Relaxed structures from a DFT study of V on Si's site at the 90° Shockley partial in Si (Fd-3m)

They can include metastable forms and reference structures, such as a clean host or a free molecule. Learned potentials proposed many of the starting structures, and made any amorphous part.

The defect in the dipole's cell (Si575V, net moment 2.7 μB), relaxed in r2SCAN:
576
Lattice="18.8433 -18.9121 -0.0004 21.0148 18.9121 -0.0003 0 0 15.3992" pbc="T T T"
Si 23.083 -12.99 0.045
Si 18.667 -12.204 0.042
Si 25.256 -12.157 0.036
Si 11.943 -9.836 0.034
Si 14.174 -9.034 0
Si 9.705 -5.788 0.049
Si 30.719 5.835 0.039
Si 26.257 9.057 -0.001
Si 28.495 9.861 0.034
Si 15.168 12.171 0.037
Si 21.755 12.212 0.043
Si 17.344 13 0.046
Si 21.01 -16.151 0.107
Si 16.559 -15.351 0.097
Si 16.452 -12.99 0.05
Si 7.474 -6.654 0.054
Si 9.695 -3.372 0.069
Si 31.773 -2.866 0.132
Si 5.068 -2.747 0.113
Si 35.363 2.759 0.117
Si 8.648 2.896 0.129
V 30.721 3.333 0.086
Si 4.344 3.568 0.104
Si 32.943 6.686 0.052
Si 23.971 12.998 0.052
Si 17.243 15.352 0.105
Si 23.87 15.359 0.098
Si 19.42 16.163 0.109
Si 37.944 -0.392 0.201
Si 2.482 0.403 0.2
Si 4.738 -0.392 0.265
Si 35.687 0.401 0.272
Si 9.089 0.619 0.534
Si 31.345 -0.581 0.55
Si 29.059 -0.599 1.413
Si 11.359 0.627 1.422
Si 15.743 -0.395 1.686
Si 22.411 -0.384 1.749
Si 18.004 0.395 1.747
Si 24.67 0.406 1.685
Si 26.371 -5.92 1.839
Si 26.434 -3.581 1.798
Si 13.148 -3.473 1.823
Si 19.898 -3.539 1.823
Si 28.649 -2.884 1.781
Si 15.447 -2.741 1.815
Si 22.132 -2.735 1.811
Si 18.284 2.745 1.81
Si 24.96 2.755 1.823
Si 11.776 2.909 1.78
Si 20.519 3.55 1.821
Si 27.255 3.475 1.802
Si 13.99 3.596 1.797
Si 14.054 5.935 1.839
Si 15.294 -9.837 1.929
Si 21.946 -9.842 1.916
Si 28.52 -9.796 1.861
Si 17.524 -9.054 1.917
Si 24.143 -9.036 1.905
Si 30.738 -6.785 1.857
Si 17.558 -6.69 1.874
Si 24.165 -6.691 1.862
Si 13.084 -5.853 1.879
Si 19.79 -5.9 1.864
Si 20.633 5.91 1.863
Si 27.346 5.859 1.871
Si 16.26 6.704 1.861
Si 22.866 6.699 1.872
Si 29.6 6.653 1.948
Si 9.687 6.8 1.857
Si 16.282 9.049 1.905
Si 22.901 9.064 1.918
Si 11.905 9.811 1.862
Si 25.133 9.847 1.929
Si 18.479 9.854 1.917
Si 17.7 -16.14 2.031
Si 19.897 -15.349 2.024
Si 13.087 -13.017 1.978
Si 19.785 -12.992 1.973
Si 15.313 -12.21 1.969
Si 21.983 -12.198 1.964
Si 10.812 -9.024 1.958
Si 10.826 -6.621 1.962
Si 32.917 -5.975 1.967
Si 6.319 -5.884 1.985
Si 32.855 -3.643 2.041
Si 6.244 -3.513 2.024
Si 34.996 -2.771 2.045
Si 8.466 -2.649 2.031
Si 5.44 2.769 2.04
Si 34.215 3.521 2.05
Si 7.569 3.661 2.041
Si 7.508 5.993 1.967
Si 29.601 9.047 1.971
Si 18.442 12.209 1.966
Si 25.108 12.218 1.971
Si 20.641 13.003 1.974
Si 20.533 15.36 2.026
Si 22.733 16.152 2.031
Si 1.41 -0.399 2.119
Si 39.018 0.41 2.12
Si 32.038 2.603 2.081
Si 34.639 -0.431 2.225
Si 5.806 0.421 2.214
Si 8.085 -0.312 2.394
Si 32.371 0.291 2.437
Si 12.373 -0.305 3.417
Si 28.051 0.324 3.41
Si 25.756 -0.39 3.583
Si 14.666 0.406 3.586
Si 29.646 -3.747 3.73
Si 16.549 -3.539 3.747
Si 23.204 -3.526 3.739
Si 18.809 -2.751 3.743
Si 25.425 -2.734 3.714
Si 12.024 -2.646 3.739
Si 19.079 -0.399 3.679
Si 21.333 0.408 3.679
Si 14.996 2.749 3.715
Si 28.405 2.666 3.72
Si 21.6 2.761 3.746
Si 17.218 3.539 3.738
Si 23.857 3.548 3.748
Si 10.774 3.758 3.731
Si 18.639 -9.838 3.847
Si 25.225 -9.824 3.835
Si 14.166 -9.049 3.849
Si 20.853 -9.046 3.836
Si 27.422 -9.048 3.788
Si 14.196 -6.668 3.808
Si 20.885 -6.687 3.793
Si 27.424 -6.729 3.768
Si 29.643 -6.051 3.77
Si 16.449 -5.902 3.793
Si 23.099 -5.883 3.782
Si 17.325 5.897 3.782
Si 23.974 5.912 3.792
Si 10.779 6.063 3.77
Si 12.999 6.741 3.768
Si 19.539 6.699 3.792
Si 26.231 6.673 3.798
Si 13.002 9.061 3.789
Si 19.573 9.059 3.837
Si 26.257 9.056 3.85
Si 15.199 9.837 3.834
Si 21.788 9.85 3.847
Si 16.457 -12.985 3.9
Si 23.082 -12.991 3.895
Si 18.672 -12.199 3.892
Si 25.256 -12.158 3.886
Si 11.928 -9.85 3.882
Si 7.472 -6.647 3.909
Si 9.705 -5.786 3.899
Si 9.695 -3.371 3.92
Si 30.747 3.378 3.909
Si 30.718 5.796 3.882
Si 32.948 6.663 3.898
Si 28.491 9.871 3.888
Si 15.169 12.171 3.886
Si 21.755 12.212 3.893
Si 17.345 12.998 3.9
Si 23.971 12.998 3.902
Si 23.87 15.359 3.949
Si 21.01 -16.151 3.958
Si 16.582 -15.344 3.958
Si 31.776 -2.901 3.989
Si 5.067 -2.747 3.963
Si 35.393 2.765 3.973
Si 8.649 2.897 3.978
Si 4.344 3.568 3.954
Si 17.244 15.35 3.962
Si 19.421 16.162 3.96
Si 4.738 -0.392 4.115
Si 37.951 -0.392 4.055
Si 2.482 0.403 4.051
Si 35.699 0.405 4.122
Si 31.337 -0.63 4.403
Si 9.089 0.619 4.383
Si 29.06 -0.615 5.267
Si 11.358 0.628 5.272
Si 15.741 -0.396 5.536
Si 24.679 0.408 5.533
Si 26.431 -3.583 5.647
Si 28.645 -2.897 5.63
Si 22.416 -0.383 5.596
Si 18.002 0.395 5.597
Si 11.775 2.91 5.63
Si 13.988 3.596 5.646
Si 28.521 -9.797 5.711
Si 30.738 -6.785 5.707
Si 17.558 -6.69 5.723
Si 24.165 -6.691 5.712
Si 13.083 -5.855 5.728
Si 19.791 -5.899 5.713
Si 26.37 -5.922 5.688
Si 13.147 -3.475 5.672
Si 19.9 -3.539 5.671
Si 15.446 -2.742 5.665
Si 22.136 -2.733 5.66
Si 18.28 2.745 5.661
Si 24.976 2.754 5.66
Si 27.281 3.483 5.658
Si 20.514 3.55 5.673
Si 14.053 5.935 5.689
Si 20.632 5.91 5.713
Si 27.341 5.864 5.723
Si 16.259 6.704 5.711
Si 22.866 6.7 5.721
Si 9.687 6.8 5.707
Si 11.905 9.811 5.712
Si 13.088 -13.017 5.831
Si 19.787 -12.99 5.823
Si 15.316 -12.21 5.819
Si 21.985 -12.197 5.814
Si 15.292 -9.838 5.779
Si 21.947 -9.842 5.766
Si 17.524 -9.054 5.767
Si 10.813 -9.026 5.808
Si 24.143 -9.036 5.754
Si 10.826 -6.622 5.811
Si 32.92 -5.985 5.821
Si 6.317 -5.88 5.837
Si 7.508 5.993 5.817
Si 29.601 6.626 5.8
Si 16.281 9.049 5.755
Si 29.608 9.033 5.807
Si 22.9 9.065 5.768
Si 25.132 9.847 5.779
Si 18.479 9.853 5.768
Si 18.442 12.208 5.818
Si 25.107 12.219 5.821
Si 20.641 13.003 5.825
Si 17.709 -16.139 5.888
Si 19.905 -15.347 5.878
Si 32.858 -3.656 5.9
Si 6.243 -3.51 5.876
Si 34.986 -2.756 5.892
Si 8.466 -2.648 5.881
Si 31.953 2.664 5.883
Si 5.443 2.769 5.889
Si 34.182 3.522 5.871
Si 7.572 3.661 5.89
Si 20.533 15.36 5.877
Si 22.733 16.152 5.882
Si 1.413 -0.399 5.971
Si 39.022 0.411 5.973
Si 34.62 -0.407 6.066
Si 5.806 0.422 6.064
Si 8.086 -0.312 6.244
Si 32.337 0.327 6.252
Si 12.371 -0.306 7.266
Si 28.053 0.317 7.265
Si 25.756 -0.391 7.434
Si 14.664 0.405 7.436
Si 19.082 -0.398 7.527
Si 21.337 0.409 7.526
Si 27.424 -9.046 7.638
Si 20.884 -6.687 7.643
Si 27.426 -6.726 7.618
Si 29.646 -6.047 7.62
Si 16.45 -5.902 7.643
Si 23.099 -5.884 7.631
Si 29.649 -3.742 7.582
Si 16.55 -3.539 7.596
Si 23.203 -3.526 7.589
Si 18.811 -2.75 7.592
Si 25.425 -2.735 7.564
Si 12.023 -2.647 7.589
Si 14.992 2.749 7.564
Si 28.399 2.661 7.584
Si 21.609 2.762 7.59
Si 17.212 3.54 7.587
Si 23.872 3.548 7.591
Si 10.774 3.758 7.581
Si 17.323 5.897 7.631
Si 23.974 5.912 7.641
Si 10.779 6.063 7.621
Si 12.999 6.74 7.618
Si 19.538 6.699 7.642
Si 13.002 9.06 7.639
Si 23.085 -12.99 7.745
Si 18.67 -12.201 7.742
Si 25.258 -12.156 7.735
Si 11.927 -9.85 7.733
Si 18.637 -9.84 7.697
Si 25.227 -9.822 7.684
Si 14.166 -9.049 7.7
Si 20.852 -9.047 7.686
Si 14.196 -6.668 7.658
Si 9.705 -5.788 7.748
Si 30.715 5.799 7.745
Si 26.23 6.675 7.654
Si 19.572 9.059 7.687
Si 26.257 9.057 7.699
Si 15.2 9.834 7.686
Si 21.787 9.851 7.697
Si 28.496 9.858 7.732
Si 15.17 12.167 7.74
Si 21.754 12.213 7.743
Si 17.343 13.004 7.748
Si 21.02 -16.149 7.807
Si 16.557 -15.348 7.797
Si 16.454 -12.987 7.75
Si 7.474 -6.654 7.753
Si 9.694 -3.373 7.769
Si 31.776 -2.882 7.832
Si 5.067 -2.744 7.813
Si 35.355 2.761 7.813
Si 8.648 2.897 7.829
Si 30.731 3.383 7.769
Si 4.351 3.569 7.804
Si 32.948 6.663 7.752
Si 23.97 12.998 7.751
Si 17.238 15.359 7.809
Si 23.87 15.359 7.798
Si 19.418 16.164 7.809
Si 37.943 -0.39 7.902
Si 2.485 0.404 7.901
Si 4.739 -0.39 7.966
Si 35.685 0.405 7.971
Si 31.339 -0.602 8.244
Si 9.089 0.619 8.234
Si 29.063 -0.613 9.125
Si 11.359 0.628 9.122
Si 15.741 -0.396 9.384
Si 22.415 -0.383 9.445
Si 18.001 0.395 9.444
Si 24.678 0.407 9.384
Si 26.371 -5.921 9.538
Si 26.433 -3.582 9.498
Si 13.147 -3.474 9.521
Si 19.9 -3.539 9.521
Si 28.648 -2.896 9.482
Si 15.446 -2.742 9.514
Si 22.135 -2.733 9.509
Si 18.278 2.745 9.506
Si 24.972 2.754 9.512
Si 11.775 2.91 9.481
Si 27.277 3.482 9.521
Si 13.989 3.596 9.498
Si 20.511 3.55 9.513
Si 14.053 5.935 9.539
Si 15.292 -9.838 9.63
Si 21.947 -9.841 9.615
Si 28.521 -9.796 9.561
Si 17.524 -9.054 9.617
Si 24.143 -9.035 9.604
Si 30.738 -6.785 9.557
Si 17.558 -6.69 9.573
Si 24.165 -6.69 9.561
Si 13.083 -5.855 9.578
Si 19.79 -5.899 9.563
Si 20.631 5.91 9.561
Si 27.34 5.864 9.578
Si 16.259 6.703 9.562
Si 22.864 6.701 9.57
Si 9.687 6.8 9.557
Si 16.282 9.048 9.607
Si 22.899 9.065 9.616
Si 11.905 9.811 9.561
Si 25.131 9.848 9.628
Si 18.478 9.854 9.617
Si 17.709 -16.139 9.723
Si 19.904 -15.347 9.718
Si 13.088 -13.015 9.686
Si 19.787 -12.991 9.672
Si 15.316 -12.209 9.67
Si 21.985 -12.197 9.663
Si 10.813 -9.026 9.661
Si 10.826 -6.622 9.661
Si 32.918 -5.978 9.668
Si 6.317 -5.88 9.681
Si 32.852 -3.646 9.746
Si 6.243 -3.51 9.722
Si 34.983 -2.752 9.744
Si 8.466 -2.648 9.73
Si 31.951 2.666 9.731
Si 5.443 2.769 9.741
Si 34.181 3.524 9.728
Si 7.571 3.662 9.742
Si 7.508 5.993 9.667
Si 29.598 6.632 9.661
Si 29.607 9.037 9.659
Si 18.441 12.21 9.666
Si 25.107 12.219 9.669
Si 20.64 13.004 9.674
Si 20.532 15.361 9.725
Si 22.732 16.152 9.731
Si 1.41 -0.399 9.818
Si 39.018 0.411 9.819
Si 34.615 -0.403 9.922
Si 5.807 0.422 9.915
Si 8.086 -0.312 10.094
Si 32.332 0.329 10.109
Si 12.373 -0.305 11.116
Si 28.05 0.319 11.12
Si 25.753 -0.392 11.286
Si 14.666 0.405 11.286
Si 29.648 -3.745 11.433
Si 16.549 -3.539 11.445
Si 23.202 -3.526 11.438
Si 18.809 -2.751 11.441
Si 25.424 -2.736 11.414
Si 12.024 -2.646 11.438
Si 19.078 -0.399 11.375
Si 21.331 0.408 11.373
Si 14.996 2.749 11.414
Si 28.394 2.662 11.445
Si 21.593 2.761 11.433
Si 17.218 3.539 11.437
Si 23.846 3.55 11.43
Si 10.774 3.758 11.432
Si 18.639 -9.838 11.546
Si 25.226 -9.823 11.534
Si 20.853 -9.046 11.535
Si 27.423 -9.047 11.488
Si 14.196 -6.667 11.508
Si 20.885 -6.687 11.492
Si 27.426 -6.728 11.468
Si 29.645 -6.049 11.47
Si 16.449 -5.902 11.492
Si 23.099 -5.884 11.481
Si 17.325 5.896 11.482
Si 23.971 5.913 11.489
Si 10.78 6.063 11.471
Si 12.999 6.741 11.468
Si 19.539 6.699 11.491
Si 26.228 6.675 11.509
Si 13.002 9.062 11.49
Si 19.573 9.059 11.536
Si 26.256 9.058 11.548
Si 15.199 9.838 11.535
Si 21.788 9.851 11.547
Si 16.58 -15.345 11.636
Si 16.458 -12.984 11.6
Si 23.083 -12.991 11.595
Si 18.672 -12.199 11.591
Si 25.256 -12.157 11.585
Si 11.928 -9.849 11.586
Si 14.166 -9.048 11.551
Si 7.472 -6.646 11.599
Si 9.705 -5.786 11.598
Si 9.695 -3.371 11.619
Si 30.73 3.39 11.618
Si 30.713 5.805 11.603
Si 32.948 6.663 11.607
Si 28.49 9.872 11.577
Si 15.168 12.173 11.589
Si 21.755 12.212 11.593
Si 17.343 13.004 11.596
Si 23.971 12.998 11.601
Si 23.87 15.359 11.647
Si 21.01 -16.15 11.656
Si 31.772 -2.879 11.682
Si 5.068 -2.747 11.662
Si 2.482 0.403 11.75
Si 35.39 2.767 11.653
Si 8.649 2.897 11.679
Si 4.344 3.568 11.654
Si 17.239 15.357 11.657
Si 19.418 16.163 11.658
Si 4.738 -0.392 11.815
Si 37.945 -0.391 11.75
Si 35.691 0.409 11.821
Si 31.331 -0.601 12.103
Si 9.09 0.619 12.084
Si 29.049 -0.615 12.984
Si 11.36 0.627 12.972
Si 15.742 -0.395 13.235
Si 24.665 0.405 13.232
Si 26.428 -3.587 13.349
Si 28.643 -2.899 13.33
Si 22.407 -0.385 13.292
Si 18.004 0.395 13.296
Si 24.942 2.755 13.343
Si 11.776 2.909 13.331
Si 13.99 3.596 13.347
Si 28.52 -9.795 13.411
Si 30.738 -6.783 13.408
Si 17.558 -6.689 13.422
Si 24.163 -6.693 13.411
Si 13.083 -5.853 13.428
Si 19.79 -5.9 13.412
Si 26.369 -5.924 13.387
Si 13.148 -3.473 13.371
Si 19.897 -3.539 13.37
Si 15.447 -2.741 13.364
Si 22.131 -2.735 13.358
Si 18.284 2.745 13.359
Si 20.518 3.55 13.369
Si 27.228 3.475 13.36
Si 14.054 5.935 13.389
Si 20.632 5.91 13.412
Si 27.342 5.859 13.427
Si 16.26 6.704 13.411
Si 22.865 6.7 13.421
Si 9.687 6.8 13.407
Si 11.905 9.812 13.412
Si 13.09 -13.013 13.54
Si 19.784 -12.992 13.523
Si 15.315 -12.207 13.518
Si 21.983 -12.198 13.513
Si 15.294 -9.835 13.48
Si 21.945 -9.843 13.466
Si 17.525 -9.053 13.466
Si 10.812 -9.025 13.511
Si 24.142 -9.037 13.454
Si 10.826 -6.621 13.511
Si 32.917 -5.973 13.518
Si 6.319 -5.884 13.534
Si 32.022 2.665 13.528
Si 7.508 5.993 13.517
Si 29.595 6.654 13.514
Si 16.282 9.049 13.455
Si 29.6 9.048 13.497
Si 22.901 9.064 13.466
Si 25.132 9.847 13.479
Si 18.479 9.853 13.466
Si 18.442 12.209 13.514
Si 25.108 12.219 13.52
Si 20.641 13.003 13.524
Si 17.699 -16.14 13.579
Si 19.897 -15.349 13.573
Si 32.853 -3.641 13.597
Si 6.244 -3.513 13.574
Si 34.987 -2.755 13.592
Si 8.466 -2.649 13.58
Si 5.44 2.769 13.59
Si 34.216 3.524 13.555
Si 7.569 3.661 13.591
Si 20.533 15.361 13.575
Si 22.733 16.152 13.58
Si 1.41 -0.399 13.668
Si 39.017 0.411 13.669
Si 34.62 -0.408 13.767
Si 5.806 0.422 13.763
Si 8.085 -0.312 13.943
Si 32.35 0.345 13.947
Si 12.373 -0.305 14.966
Si 27.985 0.292 14.965
Si 25.719 -0.427 15.133
Si 14.666 0.405 15.136
Si 19.082 -0.397 15.227
Si 21.336 0.41 15.227
Si 27.423 -9.046 15.338
Si 20.878 -6.694 15.342
Si 27.426 -6.725 15.318
Si 29.645 -6.044 15.32
Si 16.454 -5.896 15.343
Si 23.091 -5.894 15.331
Si 29.65 -3.739 15.283
Si 16.553 -3.534 15.296
Si 23.187 -3.541 15.289
Si 25.403 -2.759 15.264
Si 18.812 -2.748 15.292
Si 12.024 -2.647 15.289
Si 28.314 2.612 15.255
Si 14.997 2.749 15.264
Si 21.607 2.762 15.291
Si 17.218 3.539 15.287
Si 23.867 3.548 15.292
Si 10.774 3.758 15.281
Si 17.325 5.896 15.331
Si 23.974 5.912 15.341
Si 10.78 6.063 15.32
Si 12.999 6.741 15.318
Si 19.54 6.699 15.342
Si 13.002 9.061 15.339
Si 18.635 -9.843 15.397
Si 25.226 -9.822 15.384
Si 20.849 -9.052 15.385
Si 14.203 -6.658 15.357
Si 26.229 6.675 15.354
Si 19.573 9.059 15.386
Si 15.199 9.837 15.384
Si 21.788 9.85 15.397
